Simulation summary

At the v2-sregTM level, Ba at the Sr position in cubic Sr₂TiAlO₆ (Fm3̄m) (1-in-8 replacement) shows an electronic DOS in a window of about ±0.4 eV centered on the Fermi energy of 0.483 states/eV per atom.
According to MACE-MPA-0 (machine-learned potential), Ni at the Zn position (3-fold site) in monoclinic Sr₂PdZn₅ (P2₁/m) (1-in-20 replacement) has a ΔE_sub of 0.55 eV.
According to PBE0, cubic MgLaZnIn (F4̄3m) has a computed electronic band gap of 0.63 eV.
At the B3LYP level, monoclinic ordered Na₀.₅Li₀.₅N₃ (P2/m) (remark: doubtful: it includes the strain energy of another functional's geometry) shows an enthalpy of mixing ΔH_mix from the C2/m end members LiN₃ and NaN₃ of 13.21 meV per atom.
According to HISS, monoclinic Ag₂Al(010) (P2₁/m) (8.9 Å thick film) has a work function φ of 4.13 eV.
At the r²SCAN level, Rh at the Co position in tetragonal Mn₃Co (P4/mmm) (1-in-8 replacement) (remark: doubtful) shows an electronic DOS in a window of about ±0.4 eV centered on the Fermi energy of 0.449 states/eV per atom, a DOS spin polarization near E_F of 12.05 %, a net magnetic moment of the simulation cell (spin only) of 39.95 μ_B and a largest local spin magnetic moment μ_spin of 3.654 μ_B.
According to SOGGA11, Fe at the Ni position in orthorhombic MgNiO₂ (Pmmm) (1-in-8 replacement) (remark: doubtful: the moment doesn't fit the electron count, so bands are partly filled on this k-mesh) has a computed max. energy gap near E_F of 0.731 eV and a computed E_LUMO − E_HOMO of 0.000 eV.
At the LAK level, monoclinic GaAlTe₃(010) (Cc) (18.9 Å thick film) (remark: doubtful: it includes the strain energy of another functional's geometry) shows a γ_surf of 0.38 J m-2.
At the MACE-MPA-0 (machine-learned potential) level, Zn at the B position in monoclinic Ga₂BAs₂Sb (Cm) (1-in-5 replacement) shows a ΔE_sub of -1.05 eV.
According to PET-OMat-S (machine-learned potential), a neutral Al vacancy (next to 1 Al and 11 Ga) in Ga8Al3 (C2/m) (44-atom cell, Ga-rich) has a formation energy E_f of 0.17 eV.
According to CAM-B3LYP, In at the Hf position in orthorhombic ordered Sr₀.₅Ca₀.₅HfO₃ (Imm2) (1-in-6 replacement) has a net magnetic moment of the simulation cell (spin only) of 1 μ_B.
At the r²SCAN level, a neutral Sc vacancy (10-fold site) in Sc2BiO (P4/nmm) (32-atom cell, from the pure elements) shows a formation energy E_f of 1.11 eV.